First-principles data

Compound; Space group; System; Method; Remark; Result
tetragonal Cu2CdGeTe4; #121; -0.8% uniaxial deformation along [001]; DFT-HSE06; -; calculated band-gap energy 0.74 eV
monoclinic Mn8C3N; #12; -; DFT-PBEsol; -; magnetic moment per atom 1.05 μB/atom
tetragonal Hf-Mn-Au compound Hf2MnAu; #123; -; DFT-PBEsol; -; "average DOS within approximately ±0.2 eV of the Fermi level 0.737 states/eV per atom; avg. Fermi velocity vF 3.950 10⁵ m/s; Hill-averaged shear modulus GH 48.10 GPa; E_VRH 131.6 GPa; c11 262.4 GPa; c12 89.37 GPa"
La2Al3C; Imm2; -; AM05; doubtful: it includes the strain energy of another functional's geometry; enthalpy of formation -0.14 eV/atom
rhombohedral calcium aluminum bismuth oxide (Ca2AlBiO6); #146; -; DFT-r2SCAN; -; "min. optical phonon freq. at Γ (imag. as negative) 181.6 cm^-1; average high-frequency dielectric constant 3.971; static refractive index n(0) averaged over directions 1.993; refractive index difference ne − no -0.150"
MgPtPdAl; F-43m; -; DFT-HSE06; -; cell volume per atom 14.8 Å³ per atom
LaIn2Al; P4/mmm; -; vdW-DF2; -; cell volume per atom 28.7 Å³ per atom
Zr2VC; P-6m2; -; DFT (LDA); -; calculated band-gap energy 0.00 eV